| crystal | case | functional | remark | C_Q(¹¹⁵In) [MHz] |
|---|---|---|---|---|
| non-crystalline InGaZnO4 | In atom (bonded to 5 O and 1 H; to 6 O without the defect; 2.11 Å from the defect) at an O vacancy holding one H (charge +1; as H on metal; the missing O was bonded to 3 In and 1 Ga; nearest metals Ga at 1.9 Å, In at 2.2 Å, In at 2.4 Å, In at 2.6 Å and Ga at 3.6 Å) | LAK on r2SCAN geometries | such values missed their lab check, which had only other elements; a learned potential made the glass | 181 |